Computed values

When an O atom (neighbours Ga at 1.83 Å (which has 4 O), Ga at 1.91 Å (4 O), Zn at 2.00 Å (5 O); 2.59 Å from the defect) at an O vacancy (charge 0; the missing O was bonded to 3 Ga; nearest metals Ga at 1.5 Å, Ga at 1.8 Å, Ga at 2.4 Å, Zn at 3.2 Å and Ga at 3.5 Å) in non-crystalline Ga-Zn oxide of metal composition Ga:Zn = 5:1 (broadened by 1 eV, energy scale aligned to the experimental peak of ZnO) is calculated with LAK with a full core hole on r2SCAN geometries (remark: such values missed their lab check; a learned potential made the glass), the peak energy of the O K-edge absorption (5th of 5 peaks) is 547.2 eV.